First-principles data

## gaseous SiH2(OH), name: dihydrido(hydroxo)silicon
ωB97M-V//ωB97X-D3(BJ) results
contribution of silicon 3p atomic orbitals to the molecular orbital holding the excess electron in the relaxed anion: 66 %
contribution of silicon 3s atomic orbitals to the molecular orbital holding the excess electron in the relaxed anion: 20 %
contribution of hydrogen 1s atomic orbitals to the molecular orbital holding the excess electron in the relaxed anion: 10 %
RMS radius of the excess-electron orbital in the relaxed anion: 1.7 Å

## gaseous Si2H5(NiPr2), name: (diisopropylamino)disilane
ωB97M-V//ωB97X-D3(BJ) results
remark: the ion is at best metastable
contribution of silicon 3p atomic orbitals to the molecular orbital holding the excess electron in the relaxed anion: 49 %
contribution of silicon 3s atomic orbitals to the molecular orbital holding the excess electron in the relaxed anion: 18 %
contribution of hydrogen 1s atomic orbitals to the molecular orbital holding the excess electron in the relaxed anion: 14 %
contribution of nitrogen 2p atomic orbitals to the molecular orbital holding the excess electron in the relaxed anion: 9 %
share of the attached electron's orbital in the relaxed anion not accounted for by the isolated atoms' occupied shells: 7 %
RMS radius of the excess-electron orbital in the relaxed anion: 2.5 Å